DFT results

Crystal; Symmetry; Functional; Specific heat cv at 298 K [J/(g K)]
orthorhombic Be2BaSi2O7; No. 62; r2SCAN; 0.563
monoclinic vanadium dioxyfluoride; No. 9; r2SCAN; 0.723
orthorhombic YAg2F5 (yttrium silver fluoride); No. 62; r2SCAN; 0.453
orthorhombic C4H7ClN2Na2O4S; No. 74; r²SCAN+rVV10; 1.04
orthorhombic scandium oxychloride; No. 59; r²SCAN+rVV10; 0.636
tetragonal Ba3Sn2O7 (barium tin oxide); No. 139; r2SCAN; 0.330
orthorhombic Ba2ScAlSe5 (barium scandium aluminum selenide); No. 36; r²SCAN+rVV10; 0.287
orthorhombic lithium trisilicate; No. 57; r2SCAN; 0.877
spodiosite-type CrCa2O4Cl; -; r²SCAN+U; 0.682
orthorhombic KNd2CuS4 (potassium neodymium copper sulfide); No. 63; r2SCAN; 0.360
tavorite-type iron fluorosulfate; No. 15; r²SCAN+U; 0.686
monoclinic MnSe2O8; No. 12; r²SCAN+rVV10; 0.570
monoclinic NaCu2Se2O10H2; No. 12; r2SCAN; 0.615
TiP2O6F2; P-3; r²SCAN+rVV10; 0.727
YAg2ScO4; P-3m1; r2SCAN; 0.397
cubic NaAg3S2 (sodium silver sulfide); No. 227; r2SCAN; 0.348